First-principles data

* Ge [#223]: DFT-HSE06 (remark: doubtful: the k-mesh, or the interpolation on it, may be too coarse) density of states within about 0.2 eV of the Fermi energy 0.396 states/eV per atom
* Ta5W3 [#155], +2% uniaxial strain along [0001], other dimensions held: vdW-DF-C09 density of states within about 0.2 eV of the Fermi energy 1.112 states/eV per atom